Calculated properties

An In atom (with a share of the trapped electrons; neighbours O at 2.13, 2.23, 2.38 and 2.46 Å; nearest metal Ga at 3.14 Å; 3.99 Å from the defect) at interstitial H (charge -1; as a hydroxyl; nearest metals Zn at 2.4 Å, Ga at 2.5 Å, In at 2.6 Å, In at 2.7 Å and Zn at 3.0 Å) in InGaZnO₄ (amorphous, quench rate = 3 K/ps) was studied in LAK ΔSCF on r2SCAN geometries (remark: not checked against measurements; a learned potential made the glass; it may ionize in a larger cell; metals trap two of the electrons, and in HSE06 such forms are almost never as stable as charge +1; includes a lasting rearrangement of the glass; without the cell's charged background, about 0.2 eV higher per unit of positive charge), where its core-level In 3d binding-energy shift (relative to its element's mean in the defect-free film) equals -0.75 eV.